Simulation summary

According to r²SCAN, In$_{3}$Al$_{2}$NSb$_{4}$ (R3m, No. 160) (remark: without LO-TO splitting) has a highest phonon wavenumber at q = 0 (without LO–TO splitting) of 697 cm⁻¹.
At the r²SCAN level, Rb$_{2}$PtSe$_{2}$ (Immm, No. 71) shows a min. optical phonon freq. at Γ (imag. as negative) of 54.04 cm⁻¹, a ⟨ε$_{∞}$⟩ of 5.359 and a long-wavelength refractive index n$_{∞}$ averaged over polarisation directions of 2.315.
According to HSE, Ti$_{2}$Nb (I4/mmm, No. 139) has a formation enthalpy of 0.13 eV atom⁻¹.
At the LDA level, Y$_{2}$TeSe (R3m, No. 160) (-1.5% uniaxial deformation along [11-20]) (remark: doubtful) shows a mean carrier speed at the Fermi energy of 2.915 10⁵ m/s.
At the LDA level, LaCuO$_{2}$ (P6$_{3}$/mmc, No. 194) (remark: doubtful: it includes the strain energy of another functional's geometry) shows a formation enthalpy of -2.55 eV atom⁻¹.
At the PET-OMat-S (machine-learned potential) level, InGa4AsBi4 (R3m) (remark: without LO-TO splitting) shows a highest phonon wavenumber at q = 0 (without LO–TO splitting) of 215 cm⁻¹.
According to r2SCAN+D3(BJ)-ATM, Hf$_{2}$GeTiO$_{8}$ (Cmm2, No. 35) has a min. optical phonon freq. at Γ (imag. as negative) of 84.16 cm⁻¹, a ⟨ε$_{∞}$⟩ of 4.904 and a long-wavelength refractive index n$_{∞}$ averaged over polarisation directions of 2.215.
According to GGA-PBEsol, ZnHgS$_{2}$ (Pmn2$_{1}$, No. 31) (ε$_{biax}$ = +1.5% in the (001) plane, all other strains zero) has a computed energy gap of 0.45 eV.